{"formula": "molybdenum phosphide", "sg": "P-6m2", "case": "isolated [0001] nanowire with a diameter of 0.59 nm, made, 6 atoms/cell, cell formula Mo3P3", "xc": "PBEsol on rescaled r2SCAN geometries", "Fermi-level DOS per atom [states/(eV atom)]": 0.144}
{"formula": "adsorbate-free TiN(100) versus a-Si3N4 with coverages of 4.3 NH2 nm⁻² and 4.3 NH nm⁻²", "case": "initial uptake of bis(ethylcyclopentadienyl)ruthenium after the inhibitor HCOOH (100 Pa; a full layer wherever it stays), p_precursor = 10 Pa", "xc": "transition-state theory on rev-vdW-DF2//r2SCAN+rVV10 (no better than guessing on published processes)", "remark": "this method missed its lab check on sticking probabilities; first steps on ideal surfaces, not a film's selectivity; one patch of a glass that a learned potential made; the slab has a lower form; this approach missed its lab check on selectivity; uptake on TiN(100) may be too low", "log₁₀ of the uptake selectivity ratio, TiN(100) over Si3N4, at 150 °C": -16.1, "log₁₀ of the uptake selectivity ratio, TiN(100) over Si3N4, at 250 °C": -12.9, "log₁₀ of the uptake selectivity ratio, TiN(100) over Si3N4, at 350 °C": -10.8}
{"formula": "surface step HI* + O* → OH* + I* over Al/Co-terminated CoAl(110)", "xc": "optB88-vdW//rev-vdW-DF2", "remark": "the same calculation in rev-vdW-DF2 missed its lab check; no saddle was found on the path", "energy barrier of the proposed pathway from the isolated adsorbed reactants [eV]": 0.09}
{"formula": "amorphous In-Ga-Zn oxide (In:Ga:Zn = 5:1:3)", "case": "O atom (bonded to 2 In and 2 Zn; 3.31 Å from the defect) at an O vacancy (charge 0; the missing O was bonded to 2 In, 1 Ga and 1 Zn; nearest metals Ga at 1.8 Å, In at 2.1 Å, In at 2.1 Å, Zn at 2.5 Å and Ga at 3.5 Å)", "xc": "HSE06 on r2SCAN geometries", "remark": "such values missed their lab check; a learned potential made the glass", "¹⁷O quadrupolar coupling constant C_Q [MHz]": 4.14}
{"formula": "gas-phase ion-pair formation e⁻ + BF3(thf) → BF2(thf)⁺ + F⁻ + e⁻", "case": "thf: tetrahydrofuran", "xc": "B2GP-PLYP-D3(BJ)//ωB97X-D3(BJ)", "remark": "not checked against measurements", "0 K thermochemical limit for the reaction [eV]": 8.57}
{"formula": "calcium-doped ZrO2 in the polar Pca2_1 phase, Ca on 3.12% of cation sites with compensating V_O on 1.56% of O sites", "case": "cell relaxed to zero stress, single Zr31CaO63 SQS, all units switched together through Pbcm, oxygen penetrating the cation planes", "xc": "HSE06 on r2SCAN+rVV10 geometries", "computed electronic band gap (at the transition state) [eV]": 4.75}
{"formula": "gaseous MoMeF2", "case": "name: difluoro(methyl)molybdenum", "xc": "ωB97M-V//ωB97X-D3(BJ)", "remark": "not checked against measurements", "vertical ionization energy [eV]": 8.86, "AIE [eV]": 8.49, "vertical electron affinity (VEA) [eV]": 0.71, "AEA [eV]": 1.03, "E(neutral) − E(anion) at the anion's equilibrium geometry [eV]": 1.82}
{"formula": "gas-phase dissociative ionization e⁻ + Al(SiMe3)Cl2 → Al(SiMe3)Cl⁺ (rearranged) + Cl + 2 e⁻", "xc": "B2GP-PLYP-D3(BJ)//ωB97X-D3(BJ)", "remark": "not checked against measurements", "0 K thermochemical limit for the reaction [eV]": 10.88}
{"formula": "4H-silicon carbide", "case": "pair made of a vacant Si site and a P substitutional on Si (VSi–PSi), 4H polytype, charge 0, spin 3/2, on the hexagonal site of Si and the quasi-cubic site of Si, about Cs symmetry, nucleus: P with 4 C at 1.75 to 1.84 Å, part of the defect, 4.91 Å from the atom with the most spin", "xc": "HSE", "net unpaired spin inside the atomic Voronoi polyhedron [electrons]": 0.008, "spin-up minus spin-down s occupation in the atom's PAW sphere [electrons]": -0.002, "N_p↑ − N_p↓ in the atom's PAW sphere [electrons]": -0.007, "d contribution to the site's PAW-sphere spin magnetisation [electrons]": 0.013}
{"formula": "gaseous CuCp(OH)⁺", "case": "triplet, cation of: (cyclopentadienyl)(hydroxo)copper", "xc": "PBE0-D3(BJ)//ωB97X-D3(BJ)", "remark": "the singlet is spin-contaminated, so the true gap is probably about twice this", "singlet–triplet electronic energy gap (E_S − E_T) [eV]": 0.16}
{"formula": "β-gallium(III) oxide", "sg": "C2/m", "case": "Sr substitutional on Ga (SrGa), -1 charge state, on the gallium site with 6 oxygen neighbors between 1.94 and 2.07 Å", "xc": "r²SCAN", "remark": "such values missed their lab check", "initial-state O 1s core-level binding-energy shift relative to the perfect crystal (single atom 2.3 Å from the defect center, lower value of the 2 inequivalent sites at that distance) [eV]": -1.38, "mean O 1s BE shift vs. defect-free bulk in the initial-state approximation (2 atoms 2.3 Å from the defect centre, higher-valued of 2 groups at this distance) [eV]": -1.20, "initial-state O 1s core-level binding-energy shift relative to the perfect crystal (single atom 2.4 Å from the defect center, lower value of the 2 inequivalent sites at that distance) [eV]": -0.92, "mean O 1s BE shift vs. defect-free bulk in the initial-state approximation (2 atoms 2.4 Å from the defect centre, higher-valued of 2 groups at this distance) [eV]": -0.84, "O 1s binding energy shift relative to defect-free bulk in the initial-state approximation (single atom 3.0 Å from the defect centre) [eV]": 0.11}
{"formula": "rearranged OH-bearing amorphous InGaZnO4 slab with 3.4 Cl atoms per nm² in place of OH", "case": "lateral cell area of 1.16 nm²", "xc": "r2SCAN+rVV10", "remark": "a rebuilt layer, which a real surface needn't reach; one patch of a glass that a learned potential made", "mean net atomic charge (Bader) before modification, surface Zn that gains 1 added Cl neighbors [e]": 1.33, "mean net atomic charge (Bader) after modification, surface Zn with 1 added Cl neighbours [e]": 1.27, "⟨d(Zn–O)⟩ of the intact back bonds before modification for surface Zn bonded to 1 of the added Cl atoms [angstrom]": 1.977, "mean bond distance from surface Zn carrying 1 added Cl to its back-bonded O neighbours, intact bonds, after modification [angstrom]": 1.947}